At the AFQMC on cohesion (against r2SCAN) level, ZrGeO4 (zirconium orthogermanate) (I41/a) shows an AFQMC correction to the cohesive energy of 0.10 eV per atom. According to AFQMC on cohesion (against r2SCAN), GaAlP2 (P-4m2) has an AFQMC correction to the cohesive energy of 0.10 eV per atom. According to AFQMC on cohesion (against r2SCAN), Li4TeO5 (I4/m) has an AFQMC correction to the cohesive energy of 0.02 eV per atom. At the AFQMC on cohesion (against r2SCAN) level, GaF3 (gallium(III) fluoride) (R-3c) shows an AFQMC correction to the cohesive energy of -0.02 eV per atom. According to AFQMC on cohesion (against r2SCAN), ScAgS2 (C2) has an AFQMC correction to the cohesive energy of -0.01 eV per atom. At the AFQMC on cohesion (against r2SCAN) level, B3 aluminum monophosphide shows an AFQMC correction to the cohesive energy of 0.08 eV per atom. According to AFQMC on cohesion (against r2SCAN+rVV10), BiAg2IO6 (C2/m) has an AFQMC correction to the cohesive energy of -0.18 eV per atom. At the AFQMC on cohesion (against r2SCAN+rVV10) level, InLiS (P4/nmm) shows an AFQMC correction to the cohesive energy of -0.01 eV per atom. At the AFQMC on cohesion (against r2SCAN) level, delafossite silver aluminium oxide (R-3m) shows an AFQMC correction to the cohesive energy of -0.05 eV per atom. At the AFQMC on cohesion (against r2SCAN) level, Ca2Si (Fm-3m) shows an AFQMC correction to the cohesive energy of -0.19 eV per atom. At the AFQMC on cohesion (against r2SCAN+rVV10) level, MoHgSe2 (P-6m2) shows an AFQMC correction to the cohesive energy of 0.17 eV per atom. According to AFQMC on cohesion (against r2SCAN), Be4MgCaP4 (P-3m1) has an AFQMC correction to the cohesive energy of -0.07 eV per atom. According to AFQMC on cohesion (against r2SCAN+rVV10), Y2LiO2N (R3m) has an AFQMC correction to the cohesive energy of -0.05 eV per atom. At the AFQMC on cohesion (against r2SCAN) level, MoB2O6 (Cm) shows an AFQMC correction to the cohesive energy of -0.09 eV per atom. At the AFQMC on cohesion (against r2SCAN) level, CuCaLi3S3 (R3m) shows an AFQMC correction to the cohesive energy of -0.05 eV per atom. At the AFQMC on cohesion (against r2SCAN) level, CaSc2O4 (Fd-3m) shows an AFQMC correction to the cohesive energy of -0.09 eV per atom.